DFT results

Compound, Symmetry, Method, Mass density [g/cm^3], Nearest-neighbor distance averaged over all atoms [Å], Unit cell dimension a [Å], Unit-cell parameter b [Å], c-axis lattice parameter [Å], Average first-shell bond length around the Ca site [Å]
Sn2Ca3O7, Cmmm, r2SCAN, 4.796, 2.164, 4.061, 20.44, 3.918, 2.770